formula & space group & case & functional & remark & result & experiment \\
\hline
PtNi2Ge3 & P4/mmm & - & r2SCAN meta-GGA & - & density of states within about 0.2 eV of the Fermi energy 0.449 states/eV per atom & - \\
MgCu5 & Cmmm & on the lattice of MgNi5 & HSE06 hybrid DFT & - & density of states within about 0.2 eV of the Fermi energy 0.240 states/eV per atom & - \\
CrCuTe4 & P2/m & +1.5% biaxial strain in the (100) plane & DFT (PBEsol) & - & density of states within about 0.2 eV of the Fermi energy 0.408 states/eV per atom; spin polarisation of the electronic states near the Fermi level -30.91 %; largest local magnetic moment (spin contribution) 2.718 Bohr magnetons; strain energy per atom 2.929 meV/atom; average of the two in-plane principal stresses (tension taken as positive) 1.239 GPa & - \\
TaVGe & P4/nmm & - & DFT-LDA & - & density of states within about 0.2 eV of the Fermi energy 0.560 states/eV per atom & - \\
Ba2MgInZn2Ga4 & C222 & -1% biaxial strain in the (001) plane & r2SCAN meta-GGA & doubtful & density of states within about 0.2 eV of the Fermi energy 0.401 states/eV per atom & - \\
Mo2P3 & P-6m2 & +1.5% biaxial strain in the (0001) plane & DFT-LDA & - & density of states within about 0.2 eV of the Fermi energy 0.213 states/eV per atom; strain energy per atom 5.500 meV/atom; average of the two in-plane principal stresses (tension taken as positive) 3.949 GPa & - \\
RuB & P-6m2 & +1% biaxial strain in the (10-10) plane & r2SCAN meta-GGA & - & density of states within about 0.2 eV of the Fermi energy 0.262 states/eV per atom; Fermi-surface average of vF 6.937 10⁵ m/s; strain energy per atom 4.425 meV/atom; average of the two in-plane principal stresses (tension taken as positive) 6.892 GPa & - \\
ZrCoNiZn & F-43m & -0.5% uniaxial strain along [111] & DFT-LDA & - & density of states within about 0.2 eV of the Fermi energy 0.807 states/eV per atom; Fermi-surface average of vF 3.220 10⁵ m/s; strain energy per atom 0.191 meV/atom; uniaxial stress (+ tensile, − compressive) -1.016 GPa & - \\
B2 CoFe & Pm-3m & -1.2% biaxial strain in the (110) plane & r2SCAN-L & - & density of states within about 0.2 eV of the Fermi energy 0.685 states/eV per atom; Fermi-surface average of vF 4.130 10⁵ m/s; spin polarisation of the electronic states near the Fermi level -57.65 %; largest local magnetic moment (spin contribution) 2.831 Bohr magnetons; strain energy per atom 5.367 meV/atom; average of the two in-plane principal stresses (tension taken as positive) -5.226 GPa & unstrained CoFe (CuZn type, Pm-3m): ordered moment 3 μB (for Fe, ordered state) \\
Pt7Ag & Fm-3m & on the lattice of Pt7Ni & N12 & doubtful & density of states within about 0.2 eV of the Fermi energy 1.299 states/eV per atom & - \\
VNbWC3 & I4mm & +1.5% uniaxial strain along [100], other dimensions held & SCAN+rVV10 & - & density of states within about 0.2 eV of the Fermi energy 0.459 states/eV per atom & - \\
Hf2Se3Te & P3m1 & -1.5% uniaxial strain along [1-100] & r2SCAN+D3(BJ) & - & density of states within about 0.2 eV of the Fermi energy 0.151 states/eV per atom; strain energy per atom 1.997 meV/atom; uniaxial stress (+ tensile, − compressive) -1.604 GPa & - \\
YAuInAl4 & P4/mmm & on the lattice of YRhInAl4 & r2SCAN meta-GGA & - & density of states within about 0.2 eV of the Fermi energy 0.254 states/eV per atom & - \\
YNiNS & R-3m & - & r2SCAN meta-GGA & - & density of states within about 0.2 eV of the Fermi energy 0.523 states/eV per atom & - \\
Ni2As & Fm-3m & - & GAM & - & density of states within about 0.2 eV of the Fermi energy 0.856 states/eV per atom; Fermi-surface average of vF 4.440 10⁵ m/s; shear modulus (VRH average) 37.45 GPa; Young's modulus (Voigt–Reuss–Hill average) 102.3 GPa; c11 150.1 GPa; c12 116.3 GPa & - \\
YLaCu & Cmcm & - & HSE12 & - & density of states within about 0.2 eV of the Fermi energy 0.937 states/eV per atom & - \\
La4NAsSb2 & P2/m & - & DFT-LDA & - & density of states within about 0.2 eV of the Fermi energy 0.281 states/eV per atom & - \\
VPd & P4/nmm & on the lattice of TaPd & DFT-LDA & - & density of states within about 0.2 eV of the Fermi energy 1.140 states/eV per atom & - \\
CaZn2GaAl & Imm2 & on the lattice of LaZn2GaAl & WC & - & density of states within about 0.2 eV of the Fermi energy 0.329 states/eV per atom & - \\
InP & P-6m2 & - & r2SCAN meta-GGA & - & density of states within about 0.2 eV of the Fermi energy 0.459 states/eV per atom; Fermi-surface average of vF 8.620 10⁵ m/s; energy relative to zinc blende 487.8 meV/atom & - \\
MoSi & P4/nmm & - & N12 & - & density of states within about 0.2 eV of the Fermi energy 0.391 states/eV per atom; Fermi-surface average of vF 3.963 10⁵ m/s; Drude ħω_p (rms average over x, y and z) 3.688 eV; ab-plane unscreened plasma frequency 3.825 eV; Drude plasma energy ħω_p along the c axis 3.398 eV; product of resistivity and electron mean free path, averaged over directions 17.49 10⁻¹⁶ Ω m² & - \\
TiAg3 & P63/mmc & +2% biaxial strain in the (0001) plane & PBEsol+SOC & - & density of states within about 0.2 eV of the Fermi energy 1.035 states/eV per atom; largest local magnetic moment (spin contribution) 0.640 Bohr magnetons; largest magnitude of the atomic orbital moment μL 0.007 Bohr magnetons & - \\
Pd2Tl3 & P-3m1 & -0.8% biaxial strain in the (10-10) plane & optB88-vdW & - & density of states within about 0.2 eV of the Fermi energy 0.305 states/eV per atom & - \\
TaTi3CN & Cm & - & DFT-LDA & - & density of states within about 0.2 eV of the Fermi energy 0.751 states/eV per atom & - \\
SrPt2B2C & I4/mmm & - & MS-PBEl & - & density of states within about 0.2 eV of the Fermi energy 0.144 states/eV per atom & - \\
GeSe2 & C222 & on the lattice of SiSe2 & rev-vdW-DF2 & - & density of states within about 0.2 eV of the Fermi energy 0.221 states/eV per atom; Fermi-surface average of vF 2.799 10⁵ m/s & - \\
Ag5In & P-62m & - & HISS & - & density of states within about 0.2 eV of the Fermi energy 0.222 states/eV per atom & - \\
Pd2CuZn5 & I4/mmm & - & r2SCAN+rVV10 & - & density of states within about 0.2 eV of the Fermi energy 0.307 states/eV per atom & - \\
HfTe & P63mc & - & HSE06 hybrid DFT & doubtful: the k-mesh, or the interpolation on it, may be too coarse & density of states within about 0.2 eV of the Fermi energy 0.352 states/eV per atom; Fermi-surface average of vF 2.227 10⁵ m/s & - \\
ordered Sr0.5Ca0.5N2 & C2 & - & DFT (PBEsol) & - & density of states within about 0.2 eV of the Fermi energy 0.427 states/eV per atom; shear modulus (VRH average) 34.32 GPa; Young's modulus (Voigt–Reuss–Hill average) 88.52 GPa; Poisson's ratio (Hill) 0.289; longitudinal sound speed in the polycrystalline material 5.577 km/s; vt (polycrystal) 3.036 km/s & - \\
Pd2AuAl & P4/mmm & - & MS-B86bl & - & density of states within about 0.2 eV of the Fermi energy 0.313 states/eV per atom; Fermi-surface average of vF 8.414 10⁵ m/s & - \\
HfIn3N4 & Pm-3m & -0.8% biaxial strain in the (110) plane & DFT (PBEsol) & - & density of states within about 0.2 eV of the Fermi energy 0.260 states/eV per atom; strain energy per atom 1.407 meV/atom; average of the two in-plane principal stresses (tension taken as positive) -2.202 GPa & - \\